DFT results

Within PBEsol+DMFT, Ti2Cr2CN3 in No. 35 (+1% uniaxial strain parallel to [001]) is found to have a largest screened d-shell local moment in the paramagnetic phase of 2.499 Bohr magnetons and a largest equal-time local magnetic moment of any d shell of 2.871 Bohr magnetons. Within PBEsol+DMFT, Ni3N in No. 182 (-0.5% uniaxial strain parallel to [1-100]) is found to have a largest screened d-shell local moment in the paramagnetic phase of 0.100 Bohr magnetons, a largest equal-time local magnetic moment of any d shell of 1.073 Bohr magnetons and a quasiparticle mass enhancement 1/Z of 1.543. Within PBEsol+DMFT, Fe2Au6Li in C2/m is found to have a largest screened d-shell local moment in the paramagnetic phase of 2.729 Bohr magnetons and a largest equal-time local magnetic moment of any d shell of 2.842 Bohr magnetons. Within PBEsol+DMFT, NiAs-type VS in No. 194 (at a pressure of 7.5 GPa) is found to have a largest screened d-shell local moment in the paramagnetic phase of 0.347 Bohr magnetons, a largest equal-time local magnetic moment of any d shell of 1.915 Bohr magnetons and a quasiparticle mass enhancement 1/Z of 1.415. BaCaCo2Si2 in No. 99 was studied in PBEsol+DMFT, where its largest screened d-shell local moment in the paramagnetic phase equals 0.079 Bohr magnetons, its largest equal-time local magnetic moment of any d shell equals 1.350 Bohr magnetons and its quasiparticle mass enhancement 1/Z equals 1.122. Sc3CoAg2 in No. 123 (+1.5% equibiaxial strain in (001)) was studied in PBEsol+DMFT, where its largest screened d-shell local moment in the paramagnetic phase equals 0.350 Bohr magnetons, its largest equal-time local magnetic moment of any d shell equals 1.459 Bohr magnetons and its quasiparticle mass enhancement 1/Z equals 1.204. Within PBEsol+DMFT, A15 V3Sn in Pm-3n is found to have a largest screened d-shell local moment in the paramagnetic phase of 0.411 Bohr magnetons, a largest equal-time local magnetic moment of any d shell of 1.960 Bohr magnetons and a quasiparticle mass enhancement 1/Z of 1.438. VCu8 in No. 139 (+3% uniaxial strain parallel to [001]) was studied in PBEsol+DMFT (remark: not the ground state), where its largest screened d-shell local moment in the paramagnetic phase equals 2.671 Bohr magnetons and its largest equal-time local magnetic moment of any d shell equals 3.043 Bohr magnetons. Mn4Co8SnPb3 in No. 221 (uniaxially strained by +1.6% along [001], zero transverse strain) was studied in PBEsol+DMFT, where its largest screened d-shell local moment in the paramagnetic phase equals 3.655 Bohr magnetons and its largest equal-time local magnetic moment of any d shell equals 3.783 Bohr magnetons. Mn4Fe4Pt in No. 139 was studied in PBEsol+DMFT, where its largest screened d-shell local moment in the paramagnetic phase equals 1.794 Bohr magnetons and its largest equal-time local magnetic moment of any d shell equals 2.596 Bohr magnetons. Within PBEsol+DMFT, MnPt4Pd3 in No. 139 is found to have a largest screened d-shell local moment in the paramagnetic phase of 3.962 Bohr magnetons and a largest equal-time local magnetic moment of any d shell of 4.070 Bohr magnetons. D019 Fe3Ga in No. 194 (+3% equibiaxial strain in (0001)) was studied in PBEsol+DMFT, where its largest screened d-shell local moment in the paramagnetic phase equals 1.592 Bohr magnetons, its largest equal-time local magnetic moment of any d shell equals 2.248 Bohr magnetons and its quasiparticle mass enhancement 1/Z equals 4.175. Within PBEsol+DMFT, CoPt5 in No. 123 is found to have a largest screened d-shell local moment in the paramagnetic phase of 1.384 Bohr magnetons, a largest equal-time local magnetic moment of any d shell of 1.830 Bohr magnetons and a quasiparticle mass enhancement 1/Z of 1.941. Within PBEsol+DMFT, RbTiBr3 in No. 194 (-2.4% equibiaxial strain in (11-20)) is found to have a largest screened d-shell local moment in the paramagnetic phase of 1.322 Bohr magnetons, a largest equal-time local magnetic moment of any d shell of 1.823 Bohr magnetons and a quasiparticle mass enhancement 1/Z of 3.422. ZrCrSb in Pnma (+0.8% uniaxial strain along [010]) was studied in PBEsol+DMFT, where its largest screened d-shell local moment in the paramagnetic phase equals 3.574 Bohr magnetons and its largest equal-time local magnetic moment of any d shell equals 3.817 Bohr magnetons. Within PBEsol+DMFT, FeWS2Se2 in No. 12 (in the unit cell of SnWS2Se2) is found to have a largest screened d-shell local moment in the paramagnetic phase of 2.898 Bohr magnetons and a largest equal-time local magnetic moment of any d shell of 3.045 Bohr magnetons. Within PBEsol+DMFT, VW3Se7Te in No. 156 is found to have a largest screened d-shell local moment in the paramagnetic phase of 0.673 Bohr magnetons, a largest equal-time local magnetic moment of any d shell of 1.945 Bohr magnetons and a quasiparticle mass enhancement 1/Z of 1.620. Within PBEsol+DMFT, RuIrO4 in Cmmm (+3% uniaxial strain along [010]) is found to have a largest screened d-shell local moment in the paramagnetic phase of 0.418 Bohr magnetons, a largest equal-time local magnetic moment of any d shell of 1.530 Bohr magnetons and a quasiparticle mass enhancement 1/Z of 1.301. Cr3AlN2 in No. 194 was studied in PBEsol+DMFT, where its largest screened d-shell local moment in the paramagnetic phase equals 2.624 Bohr magnetons and its largest equal-time local magnetic moment of any d shell equals 2.949 Bohr magnetons. Within PBEsol+DMFT, ZrMo2SiC4 in No. 156 (-0.5% equibiaxial strain in (11-20)) is found to have a largest screened d-shell local moment in the paramagnetic phase of 0.055 Bohr magnetons, a largest equal-time local magnetic moment of any d shell of 1.717 Bohr magnetons and a quasiparticle mass enhancement 1/Z of 1.050. Within PBEsol+DMFT, Co5WSi4 in No. 123 is found to have a largest screened d-shell local moment in the paramagnetic phase of 0.301 Bohr magnetons, a largest equal-time local magnetic moment of any d shell of 1.378 Bohr magnetons and a quasiparticle mass enhancement 1/Z of 1.450. Within PBEsol+DMFT, Hf3MoN3 in No. 160 is found to have a largest screened d-shell local moment in the paramagnetic phase of 0.271 Bohr magnetons, a largest equal-time local magnetic moment of any d shell of 1.747 Bohr magnetons and a quasiparticle mass enhancement 1/Z of 1.115. LaCoAs in No. 109 was studied in PBEsol+DMFT, where its largest screened d-shell local moment in the paramagnetic phase equals 0.440 Bohr magnetons, its largest equal-time local magnetic moment of any d shell equals 1.479 Bohr magnetons and its quasiparticle mass enhancement 1/Z equals 1.568. Within PBEsol+DMFT, Ni12In2AlGa in No. 139 (-2.4% equibiaxial strain in (001)) is found to have a largest screened d-shell local moment in the paramagnetic phase of 0.177 Bohr magnetons, a largest equal-time local magnetic moment of any d shell of 1.004 Bohr magnetons and a quasiparticle mass enhancement 1/Z of 1.727. Mn3S2Te in P63mc (on the lattice of Mg3S2Te) was studied in PBEsol+DMFT, where its largest screened d-shell local moment in the paramagnetic phase equals 4.829 Bohr magnetons and its largest equal-time local magnetic moment of any d shell equals 4.846 Bohr magnetons. Mn2MoN in R3m was studied in PBEsol+DMFT, where its largest screened d-shell local moment in the paramagnetic phase equals 1.266 Bohr magnetons, its largest equal-time local magnetic moment of any d shell equals 2.374 Bohr magnetons and its quasiparticle mass enhancement 1/Z equals 2.136. Fe5RhPd2 in No. 139 was studied in PBEsol+DMFT, where its largest screened d-shell local moment in the paramagnetic phase equals 2.378 Bohr magnetons and its largest equal-time local magnetic moment of any d shell equals 2.689 Bohr magnetons. Zr2Mo2CN3 in No. 44 (uniaxially strained by +1% along [010], zero transverse strain) was studied in PBEsol+DMFT, where its largest screened d-shell local moment in the paramagnetic phase equals 0.198 Bohr magnetons, its largest equal-time local magnetic moment of any d shell equals 1.721 Bohr magnetons and its quasiparticle mass enhancement 1/Z equals 1.174. Within PBEsol+DMFT, Mn2FeCoNi2 in No. 156 (shear strain of +4.5% between the [11-20] and [1-100] directions) is found to have a largest screened d-shell local moment in the paramagnetic phase of 3.465 Bohr magnetons and a largest equal-time local magnetic moment of any d shell of 3.637 Bohr magnetons. Within PBEsol+DMFT, Mn3Ge in No. 194 (at a pressure of 8 GPa) is found to have a largest screened d-shell local moment in the paramagnetic phase of 1.352 Bohr magnetons, a largest equal-time local magnetic moment of any d shell of 2.321 Bohr magnetons and a quasiparticle mass enhancement 1/Z of 3.126. Within PBEsol+DMFT, RuCu3Al5 in I-4m2 (+2.4% uniaxial strain along [100]) is found to have a largest screened d-shell local moment in the paramagnetic phase of 0.255 Bohr magnetons, a largest equal-time local magnetic moment of any d shell of 1.524 Bohr magnetons and a quasiparticle mass enhancement 1/Z of 1.150. Within PBEsol+DMFT, YCr2Ge2 in No. 139 (in the unit cell of YCr2Si2) is found to have a largest screened d-shell local moment in the paramagnetic phase of 2.697 Bohr magnetons and a largest equal-time local magnetic moment of any d shell of 3.199 Bohr magnetons.